Relaxed structures from a DFT study of HCOO adsorbed on Ir(111) precovered with 3.1 acac per nm²

They can include metastable forms and reference structures, such as a clean host or a free molecule. Learned potentials proposed many of the starting structures, and made any amorphous part.

A slab (C26H36Ir150O12), relaxed in rev-vdW-DF2 with the first 100 atoms held:
224
Lattice="13.643 0 0 -6.8215 11.8152 0 0 0 30" pbc="T T F"
Ir 1.364 0.788 6
Ir 4.093 0.788 6
Ir 6.821 0.788 6
Ir 9.55 0.788 6
Ir 12.279 0.788 6
Ir 0 3.151 6
Ir 2.729 3.151 6
Ir 5.457 3.151 6
Ir 8.186 3.151 6
Ir 10.914 3.151 6
Ir -1.364 5.514 6
Ir 1.364 5.514 6
Ir 4.093 5.514 6
Ir 6.822 5.514 6
Ir 9.55 5.514 6
Ir -2.729 7.877 6
Ir 0 7.877 6
Ir 2.729 7.877 6
Ir 5.457 7.877 6
Ir 8.186 7.877 6
Ir -4.093 10.24 6
Ir -1.364 10.24 6
Ir 1.364 10.24 6
Ir 4.093 10.24 6
Ir 6.822 10.24 6
Ir 0 0 8.228
Ir 2.729 0 8.228
Ir 5.457 0 8.228
Ir 8.186 0 8.228
Ir 10.914 0 8.228
Ir -1.364 2.363 8.228
Ir 1.364 2.363 8.228
Ir 4.093 2.363 8.228
Ir 6.822 2.363 8.228
Ir 9.55 2.363 8.228
Ir -2.729 4.726 8.228
Ir 0 4.726 8.228
Ir 2.729 4.726 8.228
Ir 5.457 4.726 8.228
Ir 8.186 4.726 8.228
Ir -4.093 7.089 8.228
Ir -1.364 7.089 8.228
Ir 1.364 7.089 8.228
Ir 4.093 7.089 8.228
Ir 6.821 7.089 8.228
Ir -5.457 9.452 8.228
Ir -2.729 9.452 8.228
Ir 0 9.452 8.228
Ir 2.729 9.452 8.228
Ir 5.457 9.452 8.228
Ir 0 1.575 10.456
Ir 2.729 1.575 10.456
Ir 5.457 1.575 10.456
Ir 8.186 1.575 10.456
Ir 10.914 1.575 10.456
Ir -1.364 3.938 10.456
Ir 1.364 3.938 10.456
Ir 4.093 3.938 10.456
Ir 6.822 3.938 10.456
Ir 9.55 3.938 10.456
Ir -2.729 6.301 10.456
Ir 0 6.301 10.456
Ir 2.729 6.301 10.456
Ir 5.457 6.301 10.456
Ir 8.186 6.301 10.456
Ir -4.093 8.665 10.456
Ir -1.364 8.665 10.456
Ir 1.364 8.665 10.456
Ir 4.093 8.665 10.456
Ir 6.821 8.665 10.456
Ir -5.457 11.027 10.456
Ir -2.729 11.027 10.456
Ir 0 11.027 10.456
Ir 2.729 11.027 10.456
Ir 5.457 11.027 10.456
Ir 1.364 0.788 12.684
Ir 4.093 0.788 12.684
Ir 6.821 0.788 12.684
Ir 9.55 0.788 12.684
Ir 12.279 0.788 12.684
Ir 0 3.151 12.684
Ir 2.729 3.151 12.684
Ir 5.457 3.151 12.684
Ir 8.186 3.151 12.684
Ir 10.914 3.151 12.684
Ir -1.364 5.514 12.684
Ir 1.364 5.514 12.684
Ir 4.093 5.514 12.684
Ir 6.822 5.514 12.684
Ir 9.55 5.514 12.684
Ir -2.729 7.877 12.684
Ir 0 7.877 12.684
Ir 2.729 7.877 12.684
Ir 5.457 7.877 12.684
Ir 8.186 7.877 12.684
Ir -4.093 10.24 12.684
Ir -1.364 10.24 12.684
Ir 1.364 10.24 12.684
Ir 4.093 10.24 12.684
Ir 6.822 10.24 12.684
Ir 2.735 0.014 14.908
Ir 5.457 0.008 14.928
Ir 13.617 0.006 14.912
Ir -1.362 2.359 14.905
Ir 1.355 2.361 14.937
Ir 4.088 2.362 14.905
Ir 6.809 2.364 14.889
Ir 9.553 2.377 14.898
Ir -0.008 4.712 14.897
Ir 2.71 4.731 14.925
Ir 8.193 4.742 14.901
Ir 10.908 4.73 14.922
Ir 5.457 4.759 14.91
Ir -1.381 7.107 14.914
Ir 1.361 7.091 14.89
Ir 4.085 7.084 14.919
Ir 6.818 7.102 14.936
Ir 9.549 7.083 14.904
Ir -2.718 9.471 14.909
Ir 0.016 9.454 14.926
Ir 2.724 9.455 14.917
Ir 5.451 9.451 14.891
Ir 8.171 9.451 14.882
Ir 1.366 11.808 14.897
Ir 4.085 11.795 14.92
Ir 8.193 1.603 17.042
Ir 6.805 3.923 17.044
Ir -0.017 6.301 17.02
Ir -4.078 8.694 17.038
Ir -5.454 11.025 17.035
Ir -0.011 1.534 17.129
Ir 10.901 1.535 17.061
Ir 2.741 1.58 17.149
Ir 5.494 1.6 17.109
Ir -1.363 3.926 17.115
Ir 1.36 3.932 17.126
Ir 9.554 3.899 17.115
Ir 4.11 3.957 17.056
Ir -2.705 6.303 17.109
Ir 2.703 6.274 17.119
Ir 5.464 6.288 17.131
Ir 8.203 6.288 17.137
Ir 1.381 8.638 17.09
Ir -1.364 8.671 17.122
Ir 4.109 8.663 17.08
Ir 6.902 8.689 17.082
Ir -2.742 11.035 17.113
Ir 0.013 11.034 17.128
Ir 2.734 11.045 17.123
Ir 5.468 10.972 17.267
C 4.485 8.836 19.122
O 6.851 9.158 19.072
C -1.252 3.882 19.249
O 5.376 6.578 19.238
O 1.45 8.454 19.218
O -1.223 8.861 19.231
C 5.655 9.859 19.177
C 0.009 10.954 19.226
C 2.908 1.511 19.313
O -0.309 1.671 19.304
O 5.302 1.827 19.302
O 9.262 3.95 19.268
O 1.134 4.15 19.276
C 8.379 6.192 19.304
O -2.868 6.469 19.27
O 2.55 6.466 19.264
O -3.002 11.095 19.283
O 2.422 11.204 19.325
C 4.138 2.297 19.549
H -0.756 11.703 19.531
C -1.257 2.453 19.624
C 9.633 6.9 19.616
H 3.63 9.286 19.643
H 2.034 2.008 19.747
H -2.113 4.403 19.675
C 0.008 4.455 19.744
C 8.403 4.778 19.694
H 7.527 6.717 19.741
C 3.032 0.127 19.785
C 1.977 7.457 19.789
C 4.905 7.591 19.809
C -0.549 9.706 19.85
C 1.294 11.432 19.822
H 4.801 4.287 20.031
H 10.779 1.134 20.127
H 3.048 4.017 20.286
H 6.29 11.594 20.308
H 6.937 3.393 20.408
C 4.043 3.564 20.356
H 8.592 8.588 20.416
H -3.254 8.749 20.398
C 5.642 10.719 20.424
H 8.209 1.548 20.646
C 11.333 1.967 20.584
C -4.095 8.066 20.556
H -5.337 10.781 20.649
H 4.621 11.059 20.632
H -0.558 6.267 20.691
H 10.629 2.764 20.842
C 7.473 4.287 20.768
H 1.942 7.472 20.898
C 8.085 0.519 21.027
C -0.072 5.315 20.973
C -4.578 11.504 20.986
H 6.75 5.052 21.069
C 4.88 7.525 21.316
C -0.464 9.524 21.343
H 5.996 10.119 21.284
H 4.245 3.297 21.414
H 0.923 5.499 21.393
H 1.744 0.526 21.486
H 11.829 1.581 21.491
H 7.136 0.471 21.575
H 8.075 3.989 21.645
H 4.587 6.518 21.645
H -4.06 7.677 21.593
H -0.854 8.538 21.627
H 8.935 0.309 21.693
H -0.722 4.842 21.727
H 5.902 7.723 21.685
H 0.575 9.632 21.691
H -3.915 10.976 21.69
H 4.215 8.281 21.751
H -1.063 10.304 21.842

A slab (C26H36Ir150O12), relaxed in rev-vdW-DF2 with the first 100 atoms held:
224
Lattice="13.643 0 0 -6.8215 11.8152 0 0 0 30" pbc="T T F"
Ir 1.364 0.788 6
Ir 4.093 0.788 6
Ir 6.821 0.788 6
Ir 9.55 0.788 6
Ir 12.279 0.788 6
Ir 0 3.151 6
Ir 2.729 3.151 6
Ir 5.457 3.151 6
Ir 8.186 3.151 6
Ir 10.914 3.151 6
Ir -1.364 5.514 6
Ir 1.364 5.514 6
Ir 4.093 5.514 6
Ir 6.822 5.514 6
Ir 9.55 5.514 6
Ir -2.729 7.877 6
Ir 0 7.877 6
Ir 2.729 7.877 6
Ir 5.457 7.877 6
Ir 8.186 7.877 6
Ir -4.093 10.24 6
Ir -1.364 10.24 6
Ir 1.364 10.24 6
Ir 4.093 10.24 6
Ir 6.822 10.24 6
Ir 0 0 8.228
Ir 2.729 0 8.228
Ir 5.457 0 8.228
Ir 8.186 0 8.228
Ir 10.914 0 8.228
Ir -1.364 2.363 8.228
Ir 1.364 2.363 8.228
Ir 4.093 2.363 8.228
Ir 6.822 2.363 8.228
Ir 9.55 2.363 8.228
Ir -2.729 4.726 8.228
Ir 0 4.726 8.228
Ir 2.729 4.726 8.228
Ir 5.457 4.726 8.228
Ir 8.186 4.726 8.228
Ir -4.093 7.089 8.228
Ir -1.364 7.089 8.228
Ir 1.364 7.089 8.228
Ir 4.093 7.089 8.228
Ir 6.821 7.089 8.228
Ir -5.457 9.452 8.228
Ir -2.729 9.452 8.228
Ir 0 9.452 8.228
Ir 2.729 9.452 8.228
Ir 5.457 9.452 8.228
Ir 0 1.575 10.456
Ir 2.729 1.575 10.456
Ir 5.457 1.575 10.456
Ir 8.186 1.575 10.456
Ir 10.914 1.575 10.456
Ir -1.364 3.938 10.456
Ir 1.364 3.938 10.456
Ir 4.093 3.938 10.456
Ir 6.822 3.938 10.456
Ir 9.55 3.938 10.456
Ir -2.729 6.301 10.456
Ir 0 6.301 10.456
Ir 2.729 6.301 10.456
Ir 5.457 6.301 10.456
Ir 8.186 6.301 10.456
Ir -4.093 8.665 10.456
Ir -1.364 8.665 10.456
Ir 1.364 8.665 10.456
Ir 4.093 8.665 10.456
Ir 6.821 8.665 10.456
Ir -5.457 11.027 10.456
Ir -2.729 11.027 10.456
Ir 0 11.027 10.456
Ir 2.729 11.027 10.456
Ir 5.457 11.027 10.456
Ir 1.364 0.788 12.684
Ir 4.093 0.788 12.684
Ir 6.821 0.788 12.684
Ir 9.55 0.788 12.684
Ir 12.279 0.788 12.684
Ir 0 3.151 12.684
Ir 2.729 3.151 12.684
Ir 5.457 3.151 12.684
Ir 8.186 3.151 12.684
Ir 10.914 3.151 12.684
Ir -1.364 5.514 12.684
Ir 1.364 5.514 12.684
Ir 4.093 5.514 12.684
Ir 6.822 5.514 12.684
Ir 9.55 5.514 12.684
Ir -2.729 7.877 12.684
Ir 0 7.877 12.684
Ir 2.729 7.877 12.684
Ir 5.457 7.877 12.684
Ir 8.186 7.877 12.684
Ir -4.093 10.24 12.684
Ir -1.364 10.24 12.684
Ir 1.364 10.24 12.684
Ir 4.093 10.24 12.684
Ir 6.822 10.24 12.684
Ir 5.468 0.006 14.927
Ir -1.347 2.353 14.895
Ir 1.365 2.359 14.913
Ir 4.09 2.363 14.887
Ir 6.82 2.356 14.876
Ir 9.558 2.374 14.866
Ir -2.728 4.728 14.898
Ir 0.009 4.721 14.922
Ir 2.727 4.708 14.896
Ir 5.451 4.723 14.888
Ir 8.202 4.737 14.905
Ir 1.338 7.088 14.926
Ir 4.09 7.107 14.886
Ir 6.816 7.098 14.894
Ir 9.543 7.09 14.93
Ir 8.179 9.445 14.906
Ir -2.733 9.458 14.943
Ir -0.004 9.453 14.934
Ir 2.724 9.454 14.917
Ir -6.8 11.8 14.932
Ir -4.089 11.805 14.944
Ir 1.366 11.807 14.93
Ir 4.105 11.799 14.919
Ir -1.387 7.092 14.951
Ir 5.433 9.447 14.962
Ir 5.518 1.618 17.049
Ir 10.888 1.6 17.027
Ir 6.86 3.945 17.037
Ir 2.763 6.259 17.023
Ir 5.428 6.285 17.042
Ir -0.011 1.583 17.09
Ir 2.733 1.614 17.116
Ir 8.22 1.629 17.053
Ir -1.361 3.923 17.082
Ir 1.4 3.961 17.108
Ir -2.792 6.339 17.116
Ir -0.015 6.278 17.111
Ir 8.154 6.292 17.099
Ir 1.37 8.646 17.07
Ir 6.79 8.619 17.127
Ir -1.382 8.671 17.116
Ir -5.42 11.041 17.114
Ir 5.463 11.046 17.107
Ir -2.706 11.053 17.11
Ir 2.725 11.069 17.113
Ir 4.161 3.934 17.208
Ir 9.598 3.932 17.233
Ir -4.143 8.695 17.188
Ir 0.016 11.038 17.177
Ir 4.065 8.643 17.351
O 5.426 2.07 19.017
C 4.363 2.95 19.128
C -1.677 4.115 19.128
C 10.489 4.566 19.15
O -3.123 5.956 19.088
O 1.65 8.536 19.096
C -4.92 9.263 19.141
O -5.156 10.627 19.076
O -0.014 1.391 19.215
C 3.033 2.112 19.161
O 1.374 3.82 19.247
O -0.2 6.065 19.207
O 7.828 6.255 19.193
O -1.116 8.633 19.191
C 7.313 8.585 19.179
O 2.826 11.199 19.244
O -2.533 11.313 19.212
O 5.661 11.253 19.228
C 2.92 8.132 19.255
C -0.181 10.861 19.306
C 3.99 9.116 19.418
H 2.378 6.067 19.645
H 3.202 1.167 19.692
H -1.535 3.158 19.654
C 13.115 0.385 19.774
C 1.979 2.872 19.813
C -0.859 5.18 19.792
C 7.35 7.26 19.781
H 6.671 9.265 19.76
C -0.426 9.464 19.822
H 0.676 11.298 19.836
C -1.446 11.479 19.815
C 3.52 10.405 19.917
H 4.097 6.473 19.962
C 3.068 6.84 20.018
H 4.846 8.736 19.98
H 5.543 4.466 20.089
H 8.587 4.258 20.152
H 9.754 2.919 20.334
C 4.646 3.866 20.307
C 9.646 4.013 20.291
H -3.834 7.811 20.33
C -4.042 8.892 20.324
H -3.094 9.428 20.277
H 3.808 4.535 20.525
H 13.204 0.341 20.878
H 2.808 7.043 21.078
C 5.358 0.271 21.19
H 4.852 3.255 21.206
C 6.875 7.047 21.193
H 5.782 7.181 21.244
H 0.33 8.06 21.22
C -0.077 9.078 21.235
H 6.19 0.982 21.284
C 1.682 2.616 21.265
H 9.983 4.448 21.253
C -0.884 5.277 21.295
H -4.556 9.183 21.262
H 4.407 0.782 21.378
C 3.696 10.7 21.381
H 1.701 1.535 21.463
H 7.124 6.035 21.537
H 0.712 3.037 21.552
H -1.649 6.029 21.557
H 3.501 11.761 21.585
H 0.087 5.625 21.674
H 0.645 9.771 21.685
H 4.706 10.423 21.715
H -1.164 4.327 21.765
H -0.995 9.067 21.849
H 2.47 3.076 21.886
H 7.323 7.797 21.863
H 2.982 10.088 21.958
H -1.33 11.301 21.952

A slab (C26H36Ir150O12), relaxed in rev-vdW-DF2 with the first 100 atoms held:
224
Lattice="13.643 0 0 -6.8215 11.8152 0 0 0 30" pbc="T T F"
Ir 1.364 0.788 6
Ir 4.093 0.788 6
Ir 6.821 0.788 6
Ir 9.55 0.788 6
Ir 12.279 0.788 6
Ir 0 3.151 6
Ir 2.729 3.151 6
Ir 5.457 3.151 6
Ir 8.186 3.151 6
Ir 10.914 3.151 6
Ir -1.364 5.514 6
Ir 1.364 5.514 6
Ir 4.093 5.514 6
Ir 6.822 5.514 6
Ir 9.55 5.514 6
Ir -2.729 7.877 6
Ir 0 7.877 6
Ir 2.729 7.877 6
Ir 5.457 7.877 6
Ir 8.186 7.877 6
Ir -4.093 10.24 6
Ir -1.364 10.24 6
Ir 1.364 10.24 6
Ir 4.093 10.24 6
Ir 6.822 10.24 6
Ir 0 0 8.228
Ir 2.729 0 8.228
Ir 5.457 0 8.228
Ir 8.186 0 8.228
Ir 10.914 0 8.228
Ir -1.364 2.363 8.228
Ir 1.364 2.363 8.228
Ir 4.093 2.363 8.228
Ir 6.822 2.363 8.228
Ir 9.55 2.363 8.228
Ir -2.729 4.726 8.228
Ir 0 4.726 8.228
Ir 2.729 4.726 8.228
Ir 5.457 4.726 8.228
Ir 8.186 4.726 8.228
Ir -4.093 7.089 8.228
Ir -1.364 7.089 8.228
Ir 1.364 7.089 8.228
Ir 4.093 7.089 8.228
Ir 6.821 7.089 8.228
Ir -5.457 9.452 8.228
Ir -2.729 9.452 8.228
Ir 0 9.452 8.228
Ir 2.729 9.452 8.228
Ir 5.457 9.452 8.228
Ir 0 1.575 10.456
Ir 2.729 1.575 10.456
Ir 5.457 1.575 10.456
Ir 8.186 1.575 10.456
Ir 10.914 1.575 10.456
Ir -1.364 3.938 10.456
Ir 1.364 3.938 10.456
Ir 4.093 3.938 10.456
Ir 6.822 3.938 10.456
Ir 9.55 3.938 10.456
Ir -2.729 6.301 10.456
Ir 0 6.301 10.456
Ir 2.729 6.301 10.456
Ir 5.457 6.301 10.456
Ir 8.186 6.301 10.456
Ir -4.093 8.665 10.456
Ir -1.364 8.665 10.456
Ir 1.364 8.665 10.456
Ir 4.093 8.665 10.456
Ir 6.821 8.665 10.456
Ir -5.457 11.027 10.456
Ir -2.729 11.027 10.456
Ir 0 11.027 10.456
Ir 2.729 11.027 10.456
Ir 5.457 11.027 10.456
Ir 1.364 0.788 12.684
Ir 4.093 0.788 12.684
Ir 6.821 0.788 12.684
Ir 9.55 0.788 12.684
Ir 12.279 0.788 12.684
Ir 0 3.151 12.684
Ir 2.729 3.151 12.684
Ir 5.457 3.151 12.684
Ir 8.186 3.151 12.684
Ir 10.914 3.151 12.684
Ir -1.364 5.514 12.684
Ir 1.364 5.514 12.684
Ir 4.093 5.514 12.684
Ir 6.822 5.514 12.684
Ir 9.55 5.514 12.684
Ir -2.729 7.877 12.684
Ir 0 7.877 12.684
Ir 2.729 7.877 12.684
Ir 5.457 7.877 12.684
Ir 8.186 7.877 12.684
Ir -4.093 10.24 12.684
Ir -1.364 10.24 12.684
Ir 1.364 10.24 12.684
Ir 4.093 10.24 12.684
Ir 6.822 10.24 12.684
Ir 2.739 0.015 14.904
Ir 5.451 0.013 14.942
Ir 1.381 2.349 14.908
Ir -1.362 2.368 14.898
Ir 4.084 2.361 14.894
Ir 6.803 2.358 14.906
Ir 9.55 2.373 14.904
Ir -2.721 4.715 14.947
Ir -0.013 4.721 14.904
Ir 2.717 4.745 14.902
Ir 8.192 4.737 14.9
Ir 5.46 4.766 14.907
Ir -1.376 7.095 14.938
Ir 1.345 7.085 14.925
Ir 4.079 7.093 14.919
Ir 6.817 7.105 14.929
Ir 9.549 7.077 14.903
Ir -2.71 9.462 14.908
Ir 0.016 9.451 14.935
Ir 2.722 9.457 14.917
Ir 5.452 9.457 14.889
Ir 8.177 9.455 14.88
Ir 1.361 11.807 14.896
Ir 4.081 11.798 14.917
Ir 6.802 11.812 14.883
Ir 8.185 1.601 17.042
Ir 1.362 3.91 17.045
Ir 6.803 3.925 17.046
Ir 4.101 3.978 17.029
Ir -4.082 8.687 17.025
Ir -5.462 11.049 17.029
Ir 10.935 1.54 17.068
Ir -0.008 1.552 17.062
Ir 5.469 1.6 17.134
Ir 9.55 3.89 17.113
Ir -2.745 6.303 17.103
Ir -0.023 6.255 17.107
Ir 2.71 6.271 17.116
Ir 5.453 6.308 17.13
Ir 8.186 6.289 17.131
Ir 1.392 8.65 17.095
Ir -1.371 8.687 17.119
Ir 4.117 8.685 17.081
Ir 6.902 8.699 17.072
Ir -2.757 11.019 17.117
Ir 0.009 11.04 17.13
Ir 2.729 11.055 17.125
Ir -1.339 3.882 17.208
Ir 5.481 11.002 17.243
Ir 2.724 1.614 17.31
C 4.517 8.918 19.119
O 6.883 9.211 19.057
C 5.696 9.931 19.141
O 5.012 1.697 19.186
O -0.114 6.165 19.204
O 2.577 6.439 19.246
O -2.936 6.502 19.246
O 5.356 6.641 19.236
O 1.52 8.456 19.213
O -1.191 8.846 19.221
C 0.012 10.959 19.228
C 3.733 2.103 19.259
O 9.216 3.954 19.269
C 8.317 6.189 19.306
O -3.006 10.895 19.279
O 2.425 11.23 19.303
C 2.614 1.135 19.372
C -1.302 4.073 19.35
H -2.349 4.418 19.464
H -0.761 11.7 19.543
H 4.155 4.222 19.563
C 8.259 4.746 19.566
H 3.666 9.377 19.642
H 7.458 6.712 19.729
C 9.565 6.867 19.653
H 10.746 1.674 19.771
C 2.001 7.43 19.776
C 4.927 7.67 19.809
C -0.524 9.694 19.843
C 1.302 11.441 19.817
H 1.731 1.556 19.862
H 2.474 3.734 19.948
C -0.519 5.202 19.89
C -3.802 11.659 19.88
C 3.525 3.418 19.981
H 6.811 3.218 20.055
C -1.13 2.837 20.18
H 6.429 11.697 20.168
C 5.7 10.888 20.312
C 7.147 4.2 20.421
H 8.642 8.642 20.376
H 4.703 11.326 20.426
H 6.295 4.887 20.458
C 11.255 2.143 20.636
O -0.021 2.457 20.564
C -4.156 7.987 20.644
H -3.217 8.549 20.645
H 8.232 1.542 20.679
H 1.94 7.416 20.883
C 8.108 0.505 21.038
H 10.545 2.88 21.039
H 3.83 3.266 21.036
H 5.957 10.344 21.245
H -5.255 10.851 21.206
C 4.936 7.628 21.315
C -0.423 9.498 21.332
C -4.249 11.299 21.268
H 11.499 1.383 21.385
H 7.546 4.071 21.447
C -0.254 5.298 21.369
H 7.167 0.447 21.598
H 0.668 4.74 21.598
H -0.838 8.522 21.61
H 8.968 0.282 21.686
H -0.123 6.348 21.657
H 4.727 6.611 21.674
H -4.358 7.575 21.651
H 5.948 7.913 21.654
H 4.226 8.344 21.749
H 0.624 9.571 21.662
H -3.569 10.569 21.725
H -0.987 10.292 21.849
H 2.487 0.383 21.894
H -1.064 4.842 21.955

A slab (C25H35Ir150O10), relaxed in rev-vdW-DF2 with the first 100 atoms held:
220
Lattice="13.643 0 0 -6.8215 11.8152 0 0 0 30" pbc="T T F"
Ir 1.364 0.788 6
Ir 4.093 0.788 6
Ir 6.821 0.788 6
Ir 9.55 0.788 6
Ir 12.279 0.788 6
Ir 0 3.151 6
Ir 2.729 3.151 6
Ir 5.457 3.151 6
Ir 8.186 3.151 6
Ir 10.914 3.151 6
Ir -1.364 5.514 6
Ir 1.364 5.514 6
Ir 4.093 5.514 6
Ir 6.822 5.514 6
Ir 9.55 5.514 6
Ir -2.729 7.877 6
Ir 0 7.877 6
Ir 2.729 7.877 6
Ir 5.457 7.877 6
Ir 8.186 7.877 6
Ir -4.093 10.24 6
Ir -1.364 10.24 6
Ir 1.364 10.24 6
Ir 4.093 10.24 6
Ir 6.822 10.24 6
Ir 0 0 8.228
Ir 2.729 0 8.228
Ir 5.457 0 8.228
Ir 8.186 0 8.228
Ir 10.914 0 8.228
Ir -1.364 2.363 8.228
Ir 1.364 2.363 8.228
Ir 4.093 2.363 8.228
Ir 6.822 2.363 8.228
Ir 9.55 2.363 8.228
Ir -2.729 4.726 8.228
Ir 0 4.726 8.228
Ir 2.729 4.726 8.228
Ir 5.457 4.726 8.228
Ir 8.186 4.726 8.228
Ir -4.093 7.089 8.228
Ir -1.364 7.089 8.228
Ir 1.364 7.089 8.228
Ir 4.093 7.089 8.228
Ir 6.821 7.089 8.228
Ir -5.457 9.452 8.228
Ir -2.729 9.452 8.228
Ir 0 9.452 8.228
Ir 2.729 9.452 8.228
Ir 5.457 9.452 8.228
Ir 0 1.575 10.456
Ir 2.729 1.575 10.456
Ir 5.457 1.575 10.456
Ir 8.186 1.575 10.456
Ir 10.914 1.575 10.456
Ir -1.364 3.938 10.456
Ir 1.364 3.938 10.456
Ir 4.093 3.938 10.456
Ir 6.822 3.938 10.456
Ir 9.55 3.938 10.456
Ir -2.729 6.301 10.456
Ir 0 6.301 10.456
Ir 2.729 6.301 10.456
Ir 5.457 6.301 10.456
Ir 8.186 6.301 10.456
Ir -4.093 8.665 10.456
Ir -1.364 8.665 10.456
Ir 1.364 8.665 10.456
Ir 4.093 8.665 10.456
Ir 6.821 8.665 10.456
Ir -5.457 11.027 10.456
Ir -2.729 11.027 10.456
Ir 0 11.027 10.456
Ir 2.729 11.027 10.456
Ir 5.457 11.027 10.456
Ir 1.364 0.788 12.684
Ir 4.093 0.788 12.684
Ir 6.821 0.788 12.684
Ir 9.55 0.788 12.684
Ir 12.279 0.788 12.684
Ir 0 3.151 12.684
Ir 2.729 3.151 12.684
Ir 5.457 3.151 12.684
Ir 8.186 3.151 12.684
Ir 10.914 3.151 12.684
Ir -1.364 5.514 12.684
Ir 1.364 5.514 12.684
Ir 4.093 5.514 12.684
Ir 6.822 5.514 12.684
Ir 9.55 5.514 12.684
Ir -2.729 7.877 12.684
Ir 0 7.877 12.684
Ir 2.729 7.877 12.684
Ir 5.457 7.877 12.684
Ir 8.186 7.877 12.684
Ir -4.093 10.24 12.684
Ir -1.364 10.24 12.684
Ir 1.364 10.24 12.684
Ir 4.093 10.24 12.684
Ir 6.822 10.24 12.684
Ir 5.468 0.01 14.938
Ir -1.357 2.36 14.872
Ir 1.374 2.365 14.891
Ir 4.089 2.361 14.899
Ir 6.819 2.357 14.882
Ir 9.557 2.374 14.875
Ir -2.728 4.73 14.9
Ir 0.007 4.724 14.921
Ir 2.724 4.709 14.894
Ir 5.452 4.723 14.888
Ir 8.203 4.735 14.913
Ir 1.338 7.092 14.934
Ir 4.091 7.11 14.896
Ir 6.818 7.094 14.901
Ir 9.545 7.089 14.935
Ir 5.444 9.433 14.923
Ir 8.184 9.444 14.909
Ir -0.001 9.454 14.935
Ir 2.732 9.456 14.911
Ir -6.799 11.794 14.908
Ir 1.361 11.81 14.926
Ir 4.096 11.802 14.894
Ir -1.385 7.092 14.955
Ir -2.73 9.459 14.95
Ir -4.091 11.8 14.955
Ir -0.029 1.559 17.037
Ir 10.925 1.582 17.04
Ir 6.858 3.943 17.044
Ir 2.758 6.255 17.03
Ir 5.428 6.282 17.048
Ir 5.471 11.044 17.049
Ir 2.701 1.594 17.118
Ir 5.519 1.625 17.07
Ir 8.225 1.626 17.057
Ir -1.349 3.897 17.082
Ir 1.389 3.951 17.102
Ir -2.785 6.338 17.119
Ir -0.009 6.276 17.123
Ir 8.159 6.291 17.104
Ir 6.789 8.636 17.136
Ir -1.374 8.671 17.12
Ir 1.385 8.655 17.077
Ir -2.701 11.05 17.123
Ir 2.736 11.075 17.099
Ir 4.136 3.937 17.193
Ir 9.605 3.929 17.234
Ir -4.137 8.701 17.184
Ir 0.021 11.038 17.174
Ir -5.47 11.055 17.156
Ir 4.082 8.646 17.343
O 5.411 2.163 19.023
C 4.282 2.976 19.126
C -1.661 4.078 19.131
O -3.088 5.952 19.09
O 1.739 8.679 19.095
C -4.888 9.255 19.146
O -5.127 10.619 19.102
C 3.057 2.061 19.187
C 10.518 4.571 19.158
O -0.166 6.01 19.218
O 7.838 6.253 19.191
C 3.012 8.275 19.246
O -1.07 8.611 19.192
C 7.342 8.587 19.187
O -2.474 11.299 19.234
O 2.94 11.293 19.23
O 1.317 3.701 19.256
C -0.126 10.836 19.304
C 4.118 9.231 19.415
C 1.777 2.558 19.606
H -1.58 3.106 19.64
H 2.446 6.219 19.602
H 3.28 1.103 19.664
C -0.769 5.078 19.796
C 7.368 7.258 19.786
H 6.728 9.272 19.789
C -0.366 9.436 19.818
C 3.844 10.603 19.78
H 0.747 11.262 19.819
C -1.378 11.464 19.821
H 4.969 8.808 19.949
H 4.158 6.588 19.979
C 3.136 6.978 20.009
H 8.621 4.3 20.179
H 5.312 4.569 20.158
H 9.755 2.929 20.335
C 4.451 3.903 20.316
C 9.675 4.026 20.302
H -3.797 7.792 20.319
C -4.002 8.873 20.319
H -3.053 9.405 20.269
H 1.163 0.657 20.388
H -0.099 1.943 20.484
H 3.547 4.499 20.484
C 0.974 1.727 20.569
H 5.665 11.297 20.639
C 4.602 11.214 20.925
H 11.033 0.4 21.145
H 2.843 7.167 21.062
C 5.459 0.303 21.172
H 6.22 1.096 21.17
H 4.643 3.294 21.22
C 6.904 7.045 21.2
H 0.294 7.992 21.224
C 0.003 9.049 21.224
H 10.037 4.443 21.263
C -0.666 5.063 21.296
H 5.836 7.298 21.293
H -4.507 9.162 21.263
H 4.479 0.729 21.416
H 7.055 6.002 21.504
H 1.303 1.965 21.598
H 0.289 5.497 21.62
H 0.819 9.669 21.615
H -0.781 4.05 21.7
H -1.489 5.685 21.693
H 4.551 10.579 21.824
H 7.451 7.718 21.879
H -0.88 9.158 21.879
H -1.083 11.386 21.947
